Simulation summary

Mg4ZnHgAs4 in P3m1, uniaxial strain ε = -4.5% along [0001]; HSE06 hybrid DFT; mean lateral strain ε_lat: 1.035 %
ordered Hf0.25Ti0.75S2 in C2/m; GFN1-xTB (tight binding); G_VRH: 47.06 GPa; modulus of elasticity (Hill average): 110.4 GPa; polycrystalline Poisson's ratio ν (Hill average): 0.173; speed of sound (longitudinal, polycrystalline): 5.240 km/s; transverse acoustic velocity vT in polycrystalline form: 3.296 km/s; Debye temperature derived from elastic moduli: 408.6 K
Pb3HgS2Se2 in R3m; r2SCAN meta-GGA; ΔEf: -0.51 eV per atom
Cs2ScI5 in P4/mmm, +1.5% uniaxial strain along [001]; MS-PBEl (remark: doubtful); directional harmonic mean hole mass ⟨1/mh*⟩⁻¹: 1.241 m₀
Nb2Ni3 in I4/mmm; GGA-PBEsol; average volume per atom: 13.3 Å^3/atom
Sn2SbTeSe3 in C2; GGA-PBEsol; average volume per atom: 28.9 Å^3/atom
Ni2In in Pnma; optPBE-vdW; DOS within ~0.4 eV of EF: 0.762 states/eV per atom
In3Ga4N6As in Cm; PET-OMat-S (machine-learned potential); Debye temperature derived from elastic moduli: 431.1 K